optB88-vdW//r2SCAN+rVV10 run on bare Ru(0001), reaction Hf(NEtMe)4 → Hf(NEtMe)3* + NEtMe* (Hf(NEtMe)4 = tetrakis(ethylmethylamido)hafnium), 1.01 nm² cell (remark: not checked against measurements) finished: ΔE_rxn (separated reactants → adsorbed products) = -2.42 eV
optB88-vdW//r2SCAN+rVV10 run on bare Mo(110), reaction Zr(NMe2)4 → Zr(NMe2)3* + NMe2* (Zr(NMe2)4 = tetrakis(dimethylamido)zirconium), 1.12 nm² cell (remark: not checked against measurements) finished: ΔE_rxn (separated reactants → adsorbed products) = -3.55 eV
r2SCAN+rVV10 run on amorphous SiO2 film surface with an areal OH density of 4.1/nm², reaction O-H* + Hf(MeCp)2Me(OMe) → O-Hf(MeCp)2(OMe)* + CH4 (Hf(MeCp)2Me(OMe) = methoxo(methyl)bis(methylcyclopentadienyl)hafnium) at a full inhibitor layer of trimethoxy(propyl)silane (bound by Si(nPr)(OMe)3 + H* → SiC5H13O2* + CH4O; 2.8 per nm²), less one molecule per cell,, simulation cell cross-section 1.45 nm² (remark: not checked against measurements; one patch of a glass that a learned potential made; the separated products may be too high; the slab has a lower form) finished: energy of the separated products relative to the separated reactants = -1.73 eV
rev-vdW-DF2 run on dissociation of adsorbed CHCHCCHCHO into adsorbed CHCHCCHCO and H on Cu(111) (remark: not checked against measurements) finished: reaction energy for separately adsorbed reactants and products = 0.47 eV
rev-vdW-DF2//r2SCAN+rVV10 run on Si(100)-2×1 with both atoms of every dimer capped by a single H, reaction Si-H* + SiH2(NEt2)2 → Si-SiH2(NEt2)* + HNEt2 (ligand exchange on a hydrogen-ended surface), periodic surface cell, 1.18 nm² (remark: not checked against measurements; the by-product is still bonded) finished: E_rxn with the gaseous product still adsorbed, relative to the separated reactants = 0.09 eV, E_des of the gaseous product = -0.01 eV